Crystal	System	Method	Remark	Result
amorphous HfO<sub>2</sub> with 6.7 OH groups/nm²	C atom (bonded to 3 H and N; one of 2 alike) of intact adsorbed HNMe2, coverage 0.84 per nm²	PBEsol ΔSCF on r2SCAN+rVV10 geometries	its lab check passed, but had no case like this; one small patch, and a learned potential made the glass	core-level C 1s binding energy (from the vacuum level of the adsorbate-free surface, calibrated to one measured line) 290.68 eV
α-cristobalite SiO<sub>2</sub>(101) with 4.9 Q³ silanols/nm²	C atom (bonded to 3 H and N; one of 2 alike) of intact adsorbed AlH3(NEtMe2), coverage 0.61 per nm²	r2SCAN ΔSCF on r2SCAN+rVV10 geometries	its lab check passed, but had no case like this	core-level C 1s binding energy (from the vacuum level of the adsorbate-free surface, calibrated to one measured line) 291.67 eV
clean NiAl(110) slab	C atom (in CO; bonded to O, and to Ni of the surface) of reacted Mo(CO)6 (split into C5MoO5 (on Al and Ni) and CO (on Ni)), coverage 1.08 per nm²	RPBE ΔSCF on r2SCAN+rVV10 geometries	its lab check passed, but had no case like this; other products may be lower	core-level C 1s binding energy (from the Fermi level, calibrated to one measured line) 285.97 eV
bare RuAl(110)	C atom (bonded to 3 H and C; one of 3 alike) of intact adsorbed tBuNH2, coverage 1.00 per nm²	PBEsol ΔSCF on r2SCAN+rVV10 geometries	its lab check passed, but had no case like this	core-level C 1s binding energy (from the Fermi level, calibrated to one measured line) 284.70 eV